At the TASK level, an N vacancy near the interface of SiO2 on the polar faces of Al0.25Ga0.75N (0.7 Å into the Al0.25Ga0.75N from interface 2, the N face, (000-1), of Al0.25Ga0.75N against SiO2, at a site bonded to 1 Al + 2 Ga + 1 Si) (remark: one site in one model; the defect moves or rebonds away from this site; the same calculation in HSE06 missed its lab check) shows a trap energy ET − EV for the +1/0 transition, with respect to the Al0.25Ga0.75N valence band of 3.17 eV and a trap energy ET − EV for the 0/-1 transition, with respect to the Al0.25Ga0.75N valence band of 3.61 eV.

According to HSE, O on N's site near the interface of Al2O3 on Al0.25Ga0.75N(0001) (3.6 Å into the Al0.25Ga0.75N from interface 1, the Ga face, (0001), of Al0.25Ga0.75N against Al2O3) (remark: one site in one model; a metastable level; this method missed its lab check) has a trap energy ET − EV for the 0/-1 transition, with respect to the Al0.25Ga0.75N valence band of 3.53 eV.